First-principles data

formula  case  functional  remark  result
nickel (100) surface, bare before adsorption, with 16.7 × 10¹⁴ H atoms/cm² adsorbed  cell area 0.96 nm²  r2SCAN+rVV10  -  mean Bader charge before modification of surface Ni bonded to 4 H of the added atoms -0.01 e; ⟨q_Bader⟩ after modification, surface Ni coordinated by 4 added H 0.18 e; mean d(Ni–Ni) of intact back bonds, pre-modification, surface Ni receiving 4 added H 2.428 Å; mean bond distance from surface Ni carrying 4 added H to its back-bonded Ni neighbours, intact bonds, after modification 2.466 Å
clean p(2×2)-reconstructed Ge(100) surface with asymmetric (buckled) dimers after uptake of 12.5 N atoms/nm²  cell area 1.28 nm²  r2SCAN+rVV10  a rebuilt layer, which a real surface needn't reach  mean Bader charge before modification of surface Ge bonded to 3 N of the added atoms -0.01 e; ⟨q_Bader⟩ after modification, surface Ge coordinated by 3 added N 1.59 e; mean d(Ge–Ge) of intact back bonds, pre-modification, surface Ge receiving 3 added N 2.481 Å; mean bond distance from surface Ge carrying 3 added N to its back-bonded Ge neighbours, intact bonds, after modification 2.508 Å
initially clean diamond(100)-(2×1) with symmetric dimers after adsorption of 23.7 F atoms per nm²  cell area 1.01 nm²  r2SCAN+rVV10  a rebuilt layer, which a real surface needn't reach; r2SCAN+rVV10's magnetism here may be an artefact  mean Bader charge before modification of surface C bonded to 1 F of the added atoms -0.01 e; ⟨q_Bader⟩ after modification, surface C coordinated by 1 added F 0.65 e; mean d(C–C) of intact back bonds, pre-modification, surface C receiving 1 added F 1.503 Å; mean bond distance from surface C carrying 1 added F to its back-bonded C neighbours, intact bonds, after modification 1.561 Å
Si₀.₅Ge₀.₅(100)-(2×1), initially with one H on each dimer atom, in which 4.9 H per nm² have been swapped for I  cell area 1.23 nm²  r2SCAN+rVV10  one random arrangement of the alloy  mean Bader charge before modification of surface Ge bonded to 1 I of the added atoms 0.14 e; ⟨q_Bader⟩ after modification, surface Ge coordinated by 1 added I 0.10 e; mean length of the intact back bonds to Ge, Si before the modification (surface Ge bonded to 1 I of the added atoms) 2.431 Å; mean length of the intact back bonds to Ge, Si after the modification (surface Ge bonded to 1 I of the added atoms) 2.437 Å